Computed values

1. the transition state of the gas-phase protolysis TaBr5 + CH3CH2OH → Ta(CH3CH2O)Br4 + HBr, singlet path: ωB97X-D3(BJ) length of the developing hydrogen–bromine bond 1.55 Å, Mayer bond order of the incipient H···Br bond 0.71
2. (111) surface of silicon with every outermost atom terminated by a single chlorine atom, etch step (*Si)3SiCl + H2O(g) → (*Si)2SiCl(OH) + *SiH (H2O breaking the Si-Si back bond), 1.15 nm² cell: rev-vdW-DF2//r²SCAN+rVV10 (remark: not checked against measurements) ΔE_ads prior to reaction (< 0 when bound) -0.10 eV, relative energy of the product (separated reactants = 0) 0.45 eV